Computed values

TaZn$_8$ (I4/mmm), (110) facet, d$_{slab}$ = 11.6 Å by DFT-r2SCAN => specific surface energy 1.05 J/m^2